{"formula": "SrMg2AsP", "sg": "Cmme", "case": "2 + 2 superlattice", "xc": "HSE06", "D_calc [g/cm³]": 3.432, "⟨dNN⟩ [Å]": 2.765, "lattice constant a [Å]": 5.935, "lattice constant b [Å]": 13.31, "lattice parameter c [Å]": 11.86, "mean interatomic distance between phosphorus and its 4 nearest neighbouring atoms [Å]": 2.580}
{"formula": "BiSr4SbBr2", "sg": "#10", "case": "superlattice period 1 + 1", "xc": "HSE06", "D_calc [g/cm³]": 4.614, "⟨dNN⟩ [Å]": 3.305, "lattice constant a [Å]": 7.982, "lattice constant b [Å]": 4.835, "lattice parameter c [Å]": 8.372, "β (conventional cell) [°]": 110.5}
{"formula": "Sc6AsPS4", "sg": "Pmmm", "case": "1 + 1 superlattice", "xc": "r2SCAN", "D_calc [g/cm³]": 3.778, "⟨dNN⟩ [Å]": 2.626, "lattice constant a [Å]": 3.739, "lattice constant b [Å]": 5.276, "lattice parameter c [Å]": 11.23, "mean interatomic distance between arsenic and its 6 nearest neighbouring atoms [Å]": 2.652}
{"formula": "InAuGeSe2S2", "sg": "#5", "case": "superlattice period 1 + 1", "xc": "PBEsol", "D_calc [g/cm³]": 6.084, "⟨dNN⟩ [Å]": 2.357, "lattice constant a [Å]": 7.766, "lattice constant b [Å]": 10.80, "lattice parameter c [Å]": 5.505, "β (conventional cell) [°]": 134.2}
{"formula": "Sn2Rh3Ir3", "sg": "#166", "case": "superlattice period 2 + 2", "xc": "r2SCAN", "D_calc [g/cm³]": 15.17, "⟨dNN⟩ [Å]": 2.767, "lattice constant a [Å]": 5.581, "lattice parameter c [Å]": 27.34, "mean interatomic distance between rhodium and its 12 nearest neighbouring atoms [Å]": 2.790, "mean interatomic distance between iridium and its 12 nearest neighbouring atoms [Å]": 2.791}
{"formula": "PbZr3", "sg": "I4/mmm", "xc": "r2SCAN", "D_calc [g/cm³]": 8.621, "⟨dNN⟩ [Å]": 3.099, "lattice constant a [Å]": 4.382, "lattice parameter c [Å]": 9.647, "mean interatomic distance between lead and its 12 nearest neighbouring atoms [Å]": 3.205}
{"formula": "chalcopyrite MgSiSb2", "xc": "HSE06", "D_calc [g/cm³]": 4.086, "⟨dNN⟩ [Å]": 2.642, "lattice constant a [Å]": 6.379, "lattice parameter c [Å]": 11.82, "mean interatomic distance between antimony and its 4 nearest neighbouring atoms [Å]": 2.701}
{"formula": "KNaYb2Se4", "sg": "P-6m2", "case": "1 + 1 superlattice", "xc": "HSE06", "D_calc [g/cm³]": 5.658, "⟨dNN⟩ [Å]": 2.911, "lattice constant a [Å]": 4.076, "lattice parameter c [Å]": 14.77, "mean interatomic distance between sodium and its 6 nearest neighbouring atoms [Å]": 3.071, "mean interatomic distance between potassium and its 6 nearest neighbouring atoms [Å]": 3.289}